First-principles data

[GGA-PBE] KFeTe2 (#15) (remark: doubtful: the gap is so narrow that the bands may be inverted): harmonic mean of the directional hole effective masses = 0.794 m₀
[RPBE] BaPbTiSnO6 (#131), under uniaxial strain of -1.6% in the [001] direction (remark: doubtful): harmonic mean of the directional hole effective masses = 1.440 m₀
[GGA-PBEsol] Na2Zn2CSe (#99), under uniaxial strain of +1.2% in the [001] direction: harmonic mean of the directional hole effective masses = 0.694 m₀, total energy per atom referenced to zero strain = -0.007 meV/atom, σ_uniaxial (tensile > 0) = 0.444 GPa
[GGA-PBEsol] Cu3NbTe2S2 (#35): harmonic mean of the directional hole effective masses = 0.413 m₀, G_VRH = 26.32 GPa, E_VRH = 65.38 GPa, isotropic Poisson ratio (VRH) = 0.242, vL (polycrystal) = 3.731 km s⁻¹
[GGA-PBE] Li2SrNb2O7 (#139), under uniaxial strain of +1% in the [001] direction: harmonic mean of the directional hole effective masses = 1.742 m₀, total energy per atom referenced to zero strain = 0.174 meV/atom, σ_uniaxial (tensile > 0) = 0.767 GPa
[PBE+D3(BJ)] ordered HTa0.5Nb0.5O3 (#146) (remark: doubtful): harmonic mean of the directional hole effective masses = 2.148 m₀
[GGA-PBEsol] tetragonal sodium niobate (#127), +2% (110) biaxial strain (remark: doubtful): harmonic mean of the directional hole effective masses = 1.642 m₀
[GFN1-xTB (tight binding)] GeSi11 (#8): harmonic mean of the directional hole effective masses = 0.366 m₀, G_VRH = 43.57 GPa, E_VRH = 111.1 GPa, isotropic Poisson ratio (VRH) = 0.275, hardness (Vickers, empirical estimate) = 6.580 GPa
[LAK] BiMn2VO7 (Cm), +2% biaxial strain in the (001) plane (remark: doubtful): harmonic mean of the directional hole effective masses = 2.290 m₀
[DFT-LDA] RbTlMg2F6 (P4/mmm) (remark: doubtful): harmonic mean of the directional hole effective masses = 1.359 m₀
[r2SCAN+rVV10] AlBN2 (Pmm2), at 1.5 GPa (remark: doubtful): harmonic mean of the directional hole effective masses = 1.385 m₀
[GGA-PBEsol] ordered Hf0.5Ti0.5O2 (#166), at 5 GPa: harmonic mean of the directional hole effective masses = 0.639 m₀